First-principles data

gaseous SnFBr⁻, doublet, anion of: bromofluorotin / ωB97X-D3(BJ) / Sn-F distance 2.014 Å / Sn-Br distance 2.646 Å / Br-Sn-F angle 96 degrees
gas-phase dissociative electron attachment e⁻ + Ir(NMe2) → Ir⁻ + NMe2 / B2GP-PLYP-D3(BJ)//ωB97X-D3(BJ) (remark: not checked against measurements) / thermochemical threshold energy at 0 K 1.44 eV
InGaZnO₄ (amorphous, low density, 4.75 g/cm³), O atom (bonded to 2 In and 1 Ga; 2.50 Å from the defect) at interstitial H (charge -1; as H on metal; nearest metals Ga at 1.7 Å, In at 2.0 Å, In at 2.4 Å, In at 3.2 Å and Ga at 3.4 Å) / r2SCAN (remark: such values missed their lab check; a learned potential made the glass; usually not the lowest form at this charge) / quadrupole coupling C_Q of ¹⁷O -3.96 MHz / field-gradient asymmetry η 0.39
bimolecular gas-phase exchange NbBr₅ + AlI₃ → NbBr₄I + AlBrI₂ / collision-limit rate theory on r2SCAN-D4//ωB97X-D3(BJ) (remark: not checked against measurements; no saddle was found, and the real rate may be far lower) / log10 of an upper bound on the rate constant in cm³ molecule⁻¹ s⁻¹ (100 °C, high-pressure limit) -9.9 / log10 of an upper bound on the rate constant in cm³ molecule⁻¹ s⁻¹ (200 °C, high-pressure limit) -9.8 / log10 of an upper bound on the rate constant in cm³ molecule⁻¹ s⁻¹ (300 °C, high-pressure limit) -9.8 / log10 of an upper bound on the rate constant in cm³ molecule⁻¹ s⁻¹ (400 °C, high-pressure limit) -9.7
t-phase HfO₂ (space group P42/nmc) with 6.25 cation% Sc and 3.12 cation% W, zero external stress, random alloy modelled by one Hf₂₉Sc₂WO₆₄ SQS / HSE06 (remark: not checked against measurements; the tetragonal cell is distorted, and is tetragonal only on average) / mean optical permittivity 4.43
clean (110) surface of tungsten, reaction C4H10O3P* + H2O → BuPO3H2 + OH* at a full inhibitor layer of butylphosphonic acid (bound by BuPO3H2 → PC4H10O3* + ½ H2; 5.4 per nm²), 1.48 nm² surface unit cell / RPBE//r2SCAN+rVV10 (remark: r2SCAN+rVV10 missed its lab check on layers' densities and losses) / activation barrier (from the adsorbed state) 1.46 eV / transition-state energy (relative to the separated reactants) 2.21 eV / reaction energy (from the separated reactants to the separated products, with the surface annealed) -1.27 eV
pristine (0001) facet of Ru, ordered monolayer of the carboxylic acid C13H23F3O2 (R-COOH → RCOO* + ½ H2, R = 12,12,12-trifluorododecyl), molecules packed at 4.54 per nm², 2 to a cell / optB88-vdW on rev-vdW-DF2 geometries (remark: this kind of calculation missed its lab check; such changes were mostly too negative; noisy by about 0.05 eV) / change in work function on coating 0.41 eV
gas-phase dissociation CoCl2(NMe3)⁺ (in loosely held pieces) → CoCl2⁺ + NMe3 / ωB97M-V//ωB97X-D3(BJ) (remark: not checked against measurements; a ground state's spin is unsure) / dissociation energy at 0 K 3.30 eV